Simulation summary

When the band of the O-H stretch of weakly hydrogen-bonded OH bonded to Si (one mode per cell) on α-cristobalite SiO2(101) with a trimethylsiloxy grafting density of 2.4 nm⁻² and 2.4 OH groups per nm² (lateral cell size 1.6 nm²) is calculated with PBEsol (remark: one of several forms of this termination), the average length of the stretching bonds is 0.973 Å.
When S on O's site in InGaZnO4 (P2/m) (Ga and Zn ordered in rows, charge +3, spin 1/2, on the O site with 3 In and 1 Zn at a mean 2.12 Å, about C1 symmetry, nucleus: Ga with 5 O at 1.86 to 2.15 Å, 4.13 Å from the atom with the most spin) is calculated with r2SCAN on HSE06 geometries (remark: this charge is never the stable one; the isotropic part lacks core polarization; in a test radical the isotropic part was over 25% off the all-electron value), the ⁶⁹Ga isotropic hyperfine coupling is -5.92 MHz and the b(⁶⁹Ga) (axial hf term, A∥ = a + 2b) is -0.26 MHz.
We ran ωB97M-V//ωB97X-D3(BJ) on the gas-phase dissociation SnMe2F2⁻ → SnMe2F + F⁻ (remark: not checked against measurements) and found that its 0 K dissociation energy is 2.45 eV.
We ran r2SCAN on an O atom (neighbours In at 2.14 Å (which has 4 O), In at 2.28 Å (6 O), In at 2.32 Å (5 O), In at 2.32 Å (6 O); 2.75 Å from the defect) at an O vacancy (charge +1; the missing O was bonded to 2 In and 2 Zn; nearest metals Zn at 2.0 Å, In at 2.1 Å, In at 2.3 Å, Zn at 2.5 Å and In at 3.2 Å) in a-In–Ga–Zn–O with cation ratio In:Ga:Zn = 1:1:2 (remark: a learned potential made the glass; this form is never the stable one in HSE06) and found that its s-orbital spin population in the atom's PAW sphere is 0.006 electrons and its p-projected spin density integrated over the atomic PAW sphere is 0.042 electrons.
When an O atom (bonded to 3 Ga; 2.87 Å from the defect) at an O vacancy holding one H (charge +1; as H on metal; the missing O was bonded to 2 Ga and 2 Zn; nearest metals Ga at 1.8 Å, Ga at 2.3 Å, Zn at 2.3 Å, Zn at 2.5 Å and Zn at 3.2 Å) in a-In–Ga–Zn–O with cation ratio In:Ga:Zn = 1:3:6 is calculated with HSE06 on r2SCAN geometries (remark: such values missed their lab check; a learned potential made the glass), the ¹⁷O NMR quadrupolar coupling parameter C_Q is 5.99 MHz.
When O_{i}-Ge_{Si} in beta-Si3N4 (charge 0, atom: O with 1 N at 1.51 Å and 1 Si at 1.82 Å, part of the defect) is calculated with r2SCAN, the O Bader charge q (ground state) is -0.86 e.
When a shorted capacitor of polar (Pca21) HfO2 (001) between Ta(110) electrodes (8 cation planes thick, bcc Ta strained to fit the film, abrupt single-domain model, polarization counted from cubic fluorite) is calculated with RPBE on r2SCAN+rVV10 geometries (remark: the same calculation in r2SCAN+rVV10 missed its lab check; includes any change in the interface's bonding), the change in electron barrier height on polarisation reversal (pointing away from the electrode minus towards it) is -0.46 eV.
We ran rev-vdW-DF2//r2SCAN+rVV10 on the reaction O-H* + SiH2(NHtBu)2 → O-SiH2(NHtBu)* + tBuNH2 (first ligand exchange) on hydroxyl-terminated α-Al2O3(0001), 15.3 bridging OH per nm² (1.37 nm² slab cell) (remark: not checked against measurements) and found that its precursor-state adsorption energy before reaction (negative = bound) is -0.96 eV, its ΔE_rxn from the separated reactants to the separated products is -0.63 eV, its reaction energy from separated reactants to separated products, best site found is -0.98 eV, its reaction energy excluding product desorption (separated reactants to adsorbed products) is -1.20 eV and its desorption energy of the volatile product is 0.57 eV.
When the aqueous conversion of [Zr(C2H3O2)(OH)(H2O)6]²⁺ (dodecahedral, singlet, ligand bound by 1 carboxyl O) to [Zr(C2H3O2)(OH)(H2O)5]²⁺ (dodecahedral, singlet, ligand bound by 2 carboxyl O) (balanced by liquid water; ligand, in any protonation state: acetate) is calculated with r2SCAN-D4/SMD//B3LYP-D4 with no outer waters (remark: not checked against measurements), the standard Gibbs free energy change at 25 °C is -17.1 kJ/mol.
When a single O adatom on a suspended Sb monolayer with the buckled hexagonal structure is calculated with r2SCAN+rVV10, the thermodynamically stable charge state with the Fermi level at mid-gap is 0.00 e.
When an O atom (in Cl2MoO; bonded to Mo, and to 2 Co of the surface) of the adsorbed product of the step MoO2Cl2 → MoOCl2* + O* on clean (0001) surface of cobalt (θ = 1.19 nm⁻²) is calculated with r2SCAN on r2SCAN+rVV10 geometries (remark: the product may have lower forms), the ground-state q_Bader(O) is -0.97 e, the net Bader charge of the core-ionized oxygen atom, core-hole charge included is -0.70 e and the increase in the adsorbate's Bader electron population with the core hole (an overestimate of the charge transfer) is 0.85.
We ran optB88-vdW//rev-vdW-DF2 on the reaction C2H5* → CH3CH* + H* on Si-terminated Mo3Si(110) (remark: not checked against measurements) and found that its reaction energy with each species adsorbed separately is 0.71 eV.
We ran ωB97M-V//ωB97X-D3(BJ) on the gas-phase ion-pair formation e⁻ + RuCpEt(CO)2 → RuEt(CO)2⁺ + Cp⁻ + e⁻ (remark: not checked against measurements) and found that its 0 K thermochemical threshold energy is 8.95 eV.
When NHNH(ads) → NHN(ads) + H(ads) on the Mo(111) surface is calculated with harmonic transition-state theory on r2SCAN+rVV10//rev-vdW-DF2 (remark: the same calculation in rev-vdW-DF2 missed its lab check on barriers), the log10(k1/s⁻¹), forward step, T = 200 °C is 7.3, the log10(k1/s⁻¹), forward step, T = 300 °C is 8.3, the log10(k1/s⁻¹), forward step, T = 400 °C is 9.1, the base-10 logarithm of the per-site reverse rate constant in s⁻¹ at 300 °C and unit coverages is 2.2 and the log10 of the probability of reaction per surface impingement from the gas at 300 °C is 0.0.
We ran PBEsol ΔSCF on r2SCAN+rVV10 geometries on a surface Ru atom (bonded to 9 Ru, and to C of the adsorbate; 1.2 Å below the adsorbate-free surface's top heavy atom) beside intact adsorbed (2,4-dimethylpentadienyl)(ethylcyclopentadienyl)ruthenium on Ru(0001), with a quarter layer of O in hcp hollows (2×2) (coverage 0.99 per nm²) (remark: its lab check passed, but had no case like this) and found that its BE(Ru 3d5/2) relative to the Fermi edge with single-line experimental calibration is 279.64 eV and its Ru 3d5/2 core-level shift with respect to the substrate line is -0.35 eV.
We ran r2SCAN + transition-state theory with a kT/h prefactor on a Si dangling bond (backed by three Si, a model of the Pb1 centre) near the interface of Si(001)/SiO2 interface (0.6 Å into the Si from interface 2, total charge 0, reaction: Si-H + HF → Si-F + H2) (remark: one path at one site in one model; not checked against measurements) and found that its log10 of the forward rate constant (s⁻¹) from the ZPE-corrected barrier at 125 °C is -4.9 and its log10 of the forward rate constant (s⁻¹) from the ZPE-corrected barrier at 400 °C is 2.6.
We ran scalar-relativistic r2SCAN on a pair of neutral K and Sn atoms in vacuum (lowest-energy spin-unrestricted solution found) and found that its number of excess majority-spin electrons at a distance of 1.2 Å is 1, its number of excess majority-spin electrons at a distance of 1.3 Å is 1, its number of excess majority-spin electrons at a distance of 1.4 Å is 1, its number of excess majority-spin electrons at a distance of 1.5 Å is 1, its number of excess majority-spin electrons at a distance of 1.6 Å is 1 and its number of excess majority-spin electrons at a distance of 1.8 Å is 1.
We ran r2SCAN on tungsten at the coincidence-lattice interface between the (110) face of Mo and the (001) face of TiN (0.84 nm² of interface per solute atom, surface cell ratio 12:10, relative rotation 26.2°, residual TiN strain -1.9% / -4.1%) (remark: this method missed its lab check; an idealized interface, with no sites tried inside the TiN; the fracture surfaces are metastable) and found that its free-surface minus interface segregation energy per solute atom (Rice-Wang, negative = embrittling), with the solute on the Mo fracture surface is -0.01 eV and its ΔW_sep per unit area, solute staying with the Mo slab on separation is 0.00 J/m².
When a Ga atom (neighbours O at 1.87, 1.89, 1.92 and 2.00 Å; H at 1.68 Å; nearest metal Ga at 2.94 Å; 1.68 Å from the defect) at an O vacancy holding two H (charge +2; as one H on metal and a hydroxyl; the missing O was bonded to 1 In and 2 Ga; nearest metals Ga at 2.0 Å, In at 2.0 Å, Ga at 2.5 Å, Zn at 3.5 Å and Ga at 3.5 Å) in a-In–Ga–Zn–O with cation ratio In:Ga:Zn = 2:3:1 is calculated with HSE06 ΔSCF on r2SCAN geometries (remark: not checked against measurements; a learned potential made the glass; without the cell's charged background, about 0.2 eV higher per unit of positive charge), the EB(Ga 2p) − ⟨EB(Ga 2p, defect-free film)⟩ is -0.17 eV.
When the intermediate in the aqueous cleavage of the Si-Si bond of SiH2(OH)-Si(SiH3)3 (a cluster model of silicon) by water (3 further explicit waters, in pure water, direct path with no adduct; at this point: with the bond broken and a new group on the center) is calculated with B3LYP-D4/C-PCM, the distance between the central Si and the leaving Si is 4.202 Å.
We ran RPBE on rescaled rev-vdW-DF2 geometries on Si-terminated NiSi2(111) with subsurface interstitial F (2.0 F atoms/nm², lowest-energy site 2.58–5.16 Å below the surface) (remark: the same calculation in rev-vdW-DF2 missed its lab check on pure metals) and found that its absorption energy of fluorine with respect to gaseous HF minus half a molecule of H2 (negative values are exothermic) is 2.59 eV and its energy relative to the adsorbed state F* is 3.92 eV.
When a freestanding 0.23 nm (111) film of Pt (No. 225) (1 ML, T = 300 K, I ∥ [10-1]) is calculated with PBEsol + non-self-consistent spin-orbit coupling (remark: not checked against measurements), the width-normalized ballistic conductance is 6.55 G₀/nm, the Sharvin conductance per unit cross section GSh/A is 2.24 ×10¹⁵ S/m², the ballistic conductance per unit area relative to bulk is 1.27 and the σ/σ_bulk (same constant τ) is 1.16.
When Zn_{Si} in sinoite (Si2ON2) is calculated with HSE06 (remark: a charge may not be stable; the host's gap may be too narrow), the transition level ε(2+/+) measured from the VBM is 0.27 eV, the transition level ε(2+/+) measured down from the CBM is 6.33 eV, the transition level ε(+/0) measured from the VBM is 0.45 eV and the transition level ε(+/0) measured down from the CBM is 6.15 eV.
When N_{Al} in wurtzite AlN (spin magnetic moments of 0 and 1 μB in charge states 0 and -1, respectively, metastable in charge state 0) is calculated with HSE06 (remark: a lower electronic state was found; such barriers missed their lab check, and real ones can be far lower), the electron capture barrier Eb (classical, CCD, initial charge state q = 0) is 1.48 eV, the Marcus-theory energy barrier to electron capture, initial charge 0 is 0.96 eV, the ΔEb for hole capture, q = -1 (classical, from potential energy curves along the configuration coordinate) is 0.69 eV and the Marcus barrier height for hole trapping at the defect with charge -1 is 0.40 eV.